CH$_2$C(O)NC* → CHC(O)NC* + H* on Ru(10$\bar{1}$5) was studied in rev-vdW-DF2, where its breaking C-H bond distance at the TS equals 1.52 Å, its ν$_{imag}$ of the transition state (magnitude, slab frozen) equals 921 cm⁻¹, its net adsorbate charge at the transition state from Bader analysis equals -1.44 e and its ZPE(TS) − ZPE(reactant state) equals -0.16 eV.